crystal, space group, theory, result
Y3IrO, R-3c, PBEsol, formation energy per atom -1.59 eV/atom
MgSc2O (magnesium scandium oxide), "R-3m, rhombohedral", BLYP, electronic density of states near the Fermi level (within about 0.2 eV) 0.704 states/eV per atom; average Fermi velocity 2.529 10⁵ m/s